DFT results

| Formula | Space group | System | Method | Remark | Result |
|---|---|---|---|---|---|
| BaMgAu2Zn2 | P-3m1 | (10-10) face, 3.9 Å film | PBEsol | - | surface energy 1.04 J/m2 |
| Mg9InSn2 | P4/mmm | neutral Sn interstitial, 24-atom cell | HSE06 | doubtful | density of states within about 0.4 eV of the Fermi level 0.322 states/eV per atom |
| Ti2Pd2GaSb | I-42d | - | r2SCAN | doubtful: it includes the strain energy of another functional's geometry | energy of formation -0.66 eV/atom |
| LaAg3Zn2 | P63/mmc | (10-10) face, 3.9 Å film | PBEsol | - | surface energy 1.07 J/m2 |
| ZrP | R3m | neutral P monovacancy (site 2 of 2), 28-atom cell | PBEsol | - | density of states within about 0.4 eV of the Fermi level 0.381 states/eV per atom |
| CaAg2GeF8 | Cmmm | - | PET-MAD-S 1.6 (machine-learned potential) | - | lowest optical phonon at the zone centre (negative if imaginary) -55.95 cm⁻¹ |
| UCu5 | F-43m | neutral Cu-on-U antisite defect, 24-atom cell | PBEsol | doubtful: the cells may be in different spin or electronic states, so their differences needn't come from the stated change | net spin moment of the cell 5.119 μB |
| ordered Mg0.5Cd0.25Zn0.25S | I-42m | Ga atom occupying a Cd lattice site, 1 in 4 | HSE06 | - | calculated widest gap near the Fermi level 2.695 eV; calculated gap between filled and empty levels 0.000 eV |